We ran PBEsol on rhombohedral Li₄TaBiNb₂O₁₂ (R3) and found that its CBM effective mass is 2.33 m0. We ran PBEsol on tetragonal SrCaGaTaO₆ (I4̄) (+1.2% (001) biaxial strain) (remark: doubtful) and found that its CBM effective mass is 2.00 m0. We ran rVV10 on alpha-BeCl₂ and found that its CBM effective mass is 0.63 m0. We ran mBJ on tetragonal Zn₃SeTe₂ (I4̄m2) (+1.2% uniaxial deformation along [001]) and found that its CBM effective mass is 0.18 m0.